We ran BEEF-vdW on MoTeO₆ (No. 148) (compare: mixture) and found that its E_f (BEEF-vdW) is -1.268 eV per atom, its BEEF-vdW ensemble spread in E_form is 0.194 eV per atom, its ensemble error estimate for the energy with respect to the mixture of competing phases is 25 meV per atom and its fraction of the ensemble in which it is lower in energy than the mixture of competing phases is 0.0 %.
We ran BEEF-vdW on PtPb₂ (No. 140) (compare: mixture) (remark: relaxed again to a volume 9% larger than its try's) and found that its E_f (BEEF-vdW) is -0.135 eV per atom, its BEEF-vdW ensemble spread in E_form is 0.054 eV per atom, its ensemble error estimate for the energy with respect to the mixture of competing phases is 28 meV per atom and its fraction of the ensemble in which it is lower in energy than the mixture of competing phases is 30 %.
When Nd₃Lu₄Mg₁₃ (No. 99) (compare: mixture) is calculated with BEEF-vdW, the E_f (BEEF-vdW) is -0.068 eV per atom, the BEEF-vdW ensemble spread in E_form is 0.016 eV per atom, the ensemble error estimate for the energy with respect to the mixture of competing phases is 13 meV per atom and the fraction of the ensemble in which it is lower in energy than the mixture of competing phases is 7 %.